DFT results

rhombohedral Sr₂SeI₂ (space group R-3m, rhombohedral) / HSE06+D3 / incompressibility 14 GPa
rhombohedral TlScSe₂ (space group R-3m, rhombohedral) / DFT-r2SCAN / incompressibility 48 GPa
cubic AlHf₇N₂ (space group Fm-3m, cubic) / DFT (LDA) / incompressibility 175 GPa
monoclinic Pb₄CdSe₃Te₂ (space group Cm, monoclinic) / MACE-MPA-0 (machine-learned potential) / incompressibility 41 GPa
CrVO4-type GaPO4 (space group Cmcm) / DFT-r2SCAN / incompressibility 125 GPa
Rh3Pt2Ni (space group C2/m) / MACE-MPA-0 (machine-learned potential) / incompressibility 253 GPa
monoclinic C₂₈H₁₀F₈Se₄ (space group P2₁/c, monoclinic) / rVV10 / incompressibility 16 GPa
tetragonal Al₄NiFeRu₂ (space group P4mm, tetragonal) / PET-OMat-S (machine-learned potential) / incompressibility 171 GPa